Crystal  Space group  System  Functional  Remark  Result
rhombohedral potassium metaniobate  R3m  +2% biaxial strain in (0001), no Poisson relaxation  TASK  -  theoretical band-gap energy 3.42 eV
Cu2 S3 Si1  Cmc2_1  -  r²SCAN  -  cell volume per atom 17.4 Å³/atom
C1 Mo2 N3 Ta2  Pmm2  -  r²SCAN  -  electron-phonon resistivity at 300 K 25.4 μΩ-cm
ordered Mg0.5Cd0.5S0.5Te0.5  P3m1  -  LDA  -  theoretical band-gap energy 0.52 eV
Mo1 S3 Sn1 Te1  P3m1  -  HSE06+D3(BJ)  -  E_f -0.47 eV/atom
ordered In1.5Ga0.5S1.5Se1.5  R3  (0001) in-plane biaxial strain of -3%  r²SCAN  -  unit cell dimension a 6.460 Å; unit-cell edge length c 18.42 Å; crystallographic density D_x 5.593 g/cm3; average nearest-neighbor distance ⟨d_NN⟩ 2.533 Å; minimum distance from Se to its nearest neighbors 2.616 Å; distance from selenium to the furthest atom in its first coordination sphere 2.798 Å
Au4 Sc1  I4/m  uniaxial strain ε = +0.8% along [110]  HSE06  without LO-TO splitting  highest Γ-point phonon frequency 217 cm-1
Na2ZnSiSe4  I-4  -  HSE06  -  theoretical band-gap energy 3.29 eV
In2 Si1 Zr3  P4/mmm  lattice parameters set to Zr3In2Al values  r²SCAN  -  c-axis resistivity–mean free path product 62.52 10⁻¹⁶ Ω m²
SrCaSbI  R3m  -  r²SCAN  -  cell volume per atom 37.7 Å³/atom
HfSeH2  R3m  -  r²SCAN  -  theoretical minimum vertical band gap 0.966 eV
O12 W1 Y6  R-3  (11-20) in-plane biaxial strain of -3%  r²SCAN  -  low-frequency dielectric constant 21.2